Q: What does DFT (r2SCAN) give for a pair made of antisite carbon on the silicon sublattice and a silicon-site vacancy in 4H-silicon carbide (hk configuration on Si sites, total magnetic moment 3 μ_B for q = -1 and 2 μ_B for q = -2) (remark: the spin is unsure; such barriers missed their lab check, and real ones can be far lower)?
A: The Marcus barrier for electron capture in charge state -1 is 0.10 eV.

Q: What does HSE06 on r2SCAN geometries give for an O atom (bonded to 4 Zn; 2.66 Å from the defect) at interstitial H (charge -1; as H on metal; nearest metals Zn at 1.7 Å, Ga at 1.7 Å, Zn at 2.5 Å, Zn at 2.9 Å and Zn at 3.1 Å) in amorphous mixed oxide of indium, gallium and zinc in the atomic proportions 1:3:6 (remark: such values missed their lab check; a learned potential made the glass; usually not the lowest form at this charge; the sign means little, as η is near 1)?
A: The ¹⁷O quadrupole coupling constant (C_Q) is 2.86 MHz.